Calculated properties

| Formula | Symmetry | System | Method | Calculated direct band gap [eV] |
|---|---|---|---|---|
| ScIn2GaN4 | C2/m | +3% biaxial strain in the (010) plane, other dimensions held | LDA | 0.678 |